First-principles data

We ran r2SCAN on intermetallic YAgGa$_{2}$ (#62) and found that its Y 4d orbital occupancy per atom is 2.2, its Y 4d-band center vs. E$_{F}$ (occupied states) is -2.91 eV, its Ag 4d orbital occupancy per atom is 9.7, its Ag 4d-band center vs. E$_{F}$ (occupied states) is -5.72 eV, its Ga 4s orbital occupancy per atom is 1.1 and its Ga 4s-band center vs. E$_{F}$ (occupied states) is -7.21 eV.
We ran r2SCAN on Rb$_{2}$ReO$_{4}$ (rubidium rhenium oxide) (#12) and found that its volume per atom is 20.4 Å³ per atom.
We ran r²SCAN+rVV10 on SnTe$_{2}$ (tin telluride) (#139) and found that its nearest-neighbour Sn–Te distance is 2.98 angstrom and its closest Te–Te contact distance is 3.09 angstrom.
We ran r2SCAN on NaPrCr$_{2}$O$_{8}$ (sodium praseodymium chromium oxide) (#119) and found that its volume per atom is 14.3 Å³ per atom.